First-principles data

Zr3PtS6Se2 [P3m1] (-1.5% biaxial strain in the (0001) plane) was studied in HSE06+D3, where its out-of-plane strain normal to (0001) equals 0.938 %.
Hf2MnCo3 [R-3m] (-1.5% isotropic strain within the (0001) plane) was studied in hybrid DFT (HSE06), where its N(E) within ~0.2 eV of EF equals 0.413 states/eV per atom, its spin polarisation near the Fermi level equals -10.59 % and its max. atomic spin moment ms equals 3.180 μB.